ψ-Au3In2, biaxially strained by +0.8% in the (10-10) plane by r²SCAN -> volume 21 A^3/atom
MnPdNi4 in F-43m, spins up-up-down-down by HSE -> calculated bandgap 0.0 eV
rhombohedral RbNdS2 in R-3m, sheared by +4.5% between the [0001] and [11-20] axes by GGA-PBEsol (remark: doubtful: the cells may be in different spin or electronic states, so their differences needn't come from the stated change) -> calculated bandgap 0.0 eV
CaO2 in Pa-3 by GGA-PBEsol -> E_f -2.0 eV/atom [lab value: CaO2 (tetragonal, I4/mmm): formation enthalpy = -156.4 kcal/mol (298 K)]
tetragonal TiCu2Al5 in I4/mmm by WC -> calculated bandgap 0.0 eV
Sb8O8Te3S in P4/mmm by SG4 -> DOS near EF (about ±0.4 eV) 0.136 states/eV per atom
rhombohedral Zn2Hf7O16 in R-3 by SevenNet-0 (machine-learned potential) -> volume 12 A^3/atom
orthorhombic BiNbO4 in Cmc21, (001) biaxial strain, ε∥ = +1.5%, ε⊥ = 0 by r²SCAN (remark: doubtful) -> electron band mass 1.04 m_0
triclinic HfZr2S5Te in P1, biaxially strained by +2% in the (001) plane by rev-vdW-DF2 (remark: doubtful) -> electron band mass 0.68 m_0
orthorhombic Au4Cu3 in Immm by EAM (force field) (remark: doubtful: it relaxed to a cell whose proportions differ from the given one's by over 8%) -> G_VRH 34.56 GPa, isotropic Young's modulus in the Voigt–Reuss–Hill (VRH) scheme 95.74 GPa, Poisson's ratio (Voigt–Reuss–Hill average) 0.385, isotropic aggregate VP 3.440 km s⁻¹, speed of sound (shear waves, polycrystal) 1.487 km s⁻¹, Debye temperature (elastic) 203.5 K
orthorhombic Pt10CdIn in Cmmm, biaxially strained by +0.8% in the (001) plane by r²SCAN -> maximum distance from In to its first-shell neighbors 2.845 Å, relative change in the (001) interplanar spacing -1.114 %
triclinic CuAgCdSiSe2Te2 in P1 by GGA-PBEsol -> calculated smallest valence-to-conduction band gap at the same k-point 0.260 eV
monoclinic Cd3Hg2Se2Te3 in Cm by Stillinger-Weber (force field) (remark: without LO-TO splitting) -> highest optical phonon frequency at Γ 239 cm⁻¹
alpha-Ta2C in P-3m1 by PET-MAD-S 1.6 (machine-learned potential) -> compression modulus 247 GPa
tetragonal SiTe2 in I4/mcm by HSEsol -> calculated smallest valence-to-conduction band gap at the same k-point 0.896 eV, reciprocal of the direction-averaged inverse hole effective mass 1.126 m_0
rhombohedral CsInTlBi in R3m, in the CsLiTlBi lattice by GGA-PBEsol -> calculated bandgap 0.2 eV
Hf6CrSn2 in P-62m, +3.6% biaxial strain in the (10-10) plane, other dimensions held by GGA-PBEsol -> DOS near EF (about ±0.2 eV) 0.833 states/eV per atom, strain energy 36.20 meV per atom, average in-plane stress (tensile positive) 7.545 GPa
monoclinic Ta2O5 in C2/m by rVV10 -> mean radius of the first coordination shell around the tantalum site 1.964 Å
RaCrS2 in P4/nmm, spins alternating (110) planes by HSE -> max. atomic spin moment ms 3.468 Bohr magnetons
monoclinic Ti2SiMoC4 in C2/m by GGA-PBEsol -> lowest zone-center optical phonon frequency (negative if imaginary) 141.7 cm⁻¹
monoclinic La2NiPtO6 in C2/m, parallel spins by WC -> volume 12 A^3/atom
C22H19NOSe in P1, at 3 GPa by r2SCAN+D3(BJ) -> lowest zone-center optical phonon frequency (negative if imaginary) 43.89 cm⁻¹
rhombohedral Au2In2SnSb in R3m by HSE (remark: without LO-TO splitting) -> highest optical phonon frequency at Γ 130 cm⁻¹
tetragonal Fe5Co3 in I4/mmm by r²SCAN -> E_f -0.2 eV/atom